## [Cu(C3H2O4)2(H2O)]³⁻(aq), T-shaped, singlet, ligand bound by 2 carboxyl O; ligand, in any protonation state: malonate
B3LYP-D4/C-PCM with no outer waters results
Cu–O(carboxyl) bond length: 1.913 Å
Cu–O(water) bond distance: 2.435 Å

## [Cu(C7H5O2)(H2O)5]+ in aqueous media, octahedral, doublet, ligand bound by 1 carboxyl O; ligand, in any protonation state: benzoate
B3LYP-D4/C-PCM with no outer waters results
Cu–O(carboxyl) bond length: 1.954 Å
shortest Cu–O(water) distance: 2.026 Å
max. copper–water bond length r(Cu–O_w): 2.367 Å

## [Cu(C3H6NO2)(H2O)4]+ in aqueous media, octahedral, doublet, ligand bound by 1 amine N and 1 carboxyl O; ligand, in any protonation state: β-alaninate
B3LYP-D4/C-PCM with no outer waters results
Cu–O(carboxyl) bond length: 1.966 Å
bond length d(Cu–N) to the amine donor: 1.995 Å
shortest Cu–O(water) distance: 2.060 Å
max. copper–water bond length r(Cu–O_w): 2.413 Å